Compound  Space group  Case  Method  Remark  Result
Pt$_2$Mo  I4/mmm, No. 139  -  EAM (force field)  -  second-order elastic constant C$_{44}$ 70.92 GPa; Poisson's ratio (Voigt–Reuss–Hill average) 0.406; longitudinal sound velocity v$_l$ (polycrystalline) 3.929 km s⁻¹; transverse acoustic velocity v$_T$ in polycrystalline form 1.566 km s⁻¹; θ$_D$ from elastic constants 212.7 K
YSF  C2/m, No. 12  -  PBEsol  -  formation energy -3.0 eV atom⁻¹
U$_2$SOTe$_2$  P-4m2, No. 115  (1+1) SL  AM05+U  -  maximum local spin moment 2.071 Bohr magnetons
MgGeSbAs  I2$_1$2$_1$2$_1$, No. 24  (1+1) SL  PBEsol  -  formation energy -0.1 eV atom⁻¹
ordered Zr$_{0.5}$Ti$_{0.5}$O$_2$  P2$_1$/m, No. 11  (4+4) SL  HSE06  -  volume 13 Å^3/atom
Hf3Ti3Al2  P21/m  2 + 2 superlattice  MACE-MPA-0 (machine-learned potential)  -  K$_0$ 122 GPa
RuFeSrBaO$_6$  R-3m, No. 166  (2+2) SL  OFR2  doubtful: it includes the strain energy of another functional's geometry  formation energy -2.0 eV atom⁻¹
Sr2Pt4SnGeSi2  P21/m  2 + 2 superlattice  r2SCAN  doubtful: the cells may differ in a second way, such as a distortion that only some of them made, so their differences needn't come from the stated change  DOS within ~0.4 eV of E$_F$ 0.398 states/eV per atom
CoRuTiSc  P4mm, No. 99  -  r2SCAN  -  total magnetic moment per atom 0.1 μ_B/atom
Ba4CuAuAs2  P4/nmm  2 + 2 superlattice  HSE06  -  volume 32 Å^3/atom
In$_3$AuPt  P2/m, No. 10  (1+1) SL  WC  -  DOS within ~0.4 eV of E$_F$ 0.322 states/eV per atom
VZn$_2$Se$_4$  I-4, No. 82  -  PBEsol  -  R at 589 nm 36.58 %; refractive index at 589 nm 3.827; extinction coefficient k at 589 nm 0.915; refractive index at 193 nm 1.974; extinction coefficient k at 193 nm 1.787
BaCaO4  Cmme  2 + 2 superlattice  PBEsol  -  electron effective mass 0.67 m_0
SnCs$_2$GeCl$_2$Br$_4$  Cm, No. 8  (2+2) SL  PBEsol  doubtful: differences from other cells or methods may come from unequal k-meshes, smearings or other settings  average distance d$_{avg}$ from Ge to the 3 nearest atoms 2.516 Å; average distance d$_{avg}$ from Sn to the 3 nearest atoms 2.761 Å
ordered Mo$_{0.5}$W$_{0.5}$O$_3$  P3, No. 143  (1+1) SL  PBEsol  -  volume 12 Å^3/atom
AlScAg$_2$O$_4$  P2/m, No. 10  (1+1) SL  r2SCAN  -  reciprocal of the direction-averaged inverse hole effective mass 0.919 m_0